According to r²SCAN, AlF3 (P42/m) has a theoretical density of 3.15 g/cm^3, a decomposition energy ΔEd (compound minus competing phases) of 233 meV atom⁻¹ and a cohesive energy Ec of 5.19 eV per atom. In the lab, AlF3 (R-3c) shows a cohesive energy of 5.35 eV per atom (heats of formation). In the lab, AlF3 (trigonal, R-3c) shows a density of 3.1 g/cm³.
At the r2SCAN+rVV10 level, Fr2SbH (Cmcm) shows a computed bandgap energy of 0.79 eV.